Measurements on unstrained TiO2 (anatase, I41/amd) find an electron mass of 1 m_e (approximate). GLLB-SC predicts that baddeleyite-type TiO2 (+3% uniaxial deformation along [010], cell otherwise fixed) (remark: doubtful) has an electron effective mass m* of 2.08 m0.

HSE06 gives SnPb2SiP4 [I-4] an electron effective mass m* of 0.28 m0.

EV93 gives SrH2F4 [Fddd] (using the CaH2F4 cell parameters) an electron effective mass m* of 0.58 m0.

r2SCAN gives LiAlSe2 (lithium aluminum selenide) [I-42d] an electron effective mass m* of 0.40 m0.

r2SCAN+D3(BJ) predicts that C11H12FIN4O3 [P1] has an electron effective mass m* of 1.85 m0.

r2SCAN gives Rb2YBiS4 (rubidium yttrium bismuth sulfide) [P2/m] an electron effective mass m* of 0.42 m0.

HSE06+D3(BJ) gives C14H16Cl2N2O6 [P-1] (biaxially strained by -2.4% in the (100) plane) (remark: doubtful) an electron effective mass m* of 6.76 m0.

PBEsol predicts that chalcopyrite AlAgS2 [I-42d] ([110], [001] shear strain component = +3%) has an electron effective mass m* of 0.21 m0.

r2SCAN gives Ti2AgLi3Cs4Te8 [C2] (biaxially strained by +2% in the (001) plane) an electron effective mass m* of 2.01 m0.

TM predicts that C30H36Br2N2S4 [P-1] has an electron effective mass m* of 2.13 m0.

PBEsol gives PbZn3Se4 (lead zinc selenide) [R3m] an electron effective mass m* of 0.56 m0.

PBEsol predicts that K2CaCd2Te4 (potassium calcium cadmium telluride) [C2/m] has an electron effective mass m* of 0.19 m0.

PBEsol gives AuGdOSe [P4/nmm] an electron effective mass m* of 0.12 m0.

HSE06+D3(BJ) predicts that C9H8BrNO [P-1] has an electron effective mass m* of 2.56 m0.

r2SCAN+D3(BJ) predicts that C18H12 [C2/c] has an electron effective mass m* of 1.27 m0.

Experimentally, SiO2 (amorphous) has an electron mass of 0.5 m_e (film, tunnelling effective mass, thermally grown thin oxide, Fowler-Nordheim tunnelling). r2SCAN gives high tridymite (SiO2) ([1-100], [0001] shear strain component = +3.6%) an electron effective mass m* of 0.60 m0.

mTASK predicts that AlLaP2O6 [R-3m] (pressure: 10 GPa) (remark: doubtful) has an electron effective mass m* of 6.90 m0.

LDA gives AlB2N3 [Cm] (pressure: 4.5 GPa) an electron effective mass m* of 0.82 m0.

r2SCAN predicts that CsScCdF6 (cesium scandium cadmium fluoride) [P312] has an electron effective mass m* of 0.69 m0.

SCAN+rVV10 predicts that Na2CsAsSe4 [I-42m] has an electron effective mass m* of 0.70 m0.

SOGGA11 gives C10H6O6 [C2/c] (pressure: 4.5 GPa) an electron effective mass m* of 2.64 m0.

LDA gives CH7Al3O [P-1] an electron effective mass m* of 1.53 m0.

r2SCAN predicts that NiKSbBr2Cl4 [C2] (remark: doubtful) has an electron effective mass m* of 4.33 m0.

rSCAN gives epsilon-TeI4 an electron effective mass m* of 1.13 m0.

r2SCAN+rVV10 predicts that ZrHfGe2O8 [Cm] has an electron effective mass m* of 0.52 m0.

r2SCAN gives Zn2Ga3AlO8 (zinc gallium aluminum oxide) [R-3m] an electron effective mass m* of 0.28 m0.

r2SCAN gives Mg2AuAlTe4 [I-42m] an electron effective mass m* of 0.15 m0.

r2SCAN gives MgSn5Se6 (magnesium tin selenide) [C2/m] an electron effective mass m* of 0.19 m0.

r2SCAN predicts that NaFeAlH6 (sodium iron aluminum hydride) [P312] (biaxially strained by -1.5% in the (0001) plane) has an electron effective mass m* of 1.08 m0.

r2SCAN predicts that AlYPAs [Cm] has an electron effective mass m* of 0.33 m0.

r2SCAN predicts that Lu2CCl2 [R-3m] (uniaxial [1-100] strain of -1%) (remark: doubtful) has an electron effective mass m* of 0.49 m0.

MS1 gives Ag4SiGeS6 [Cm] an electron effective mass m* of 0.23 m0.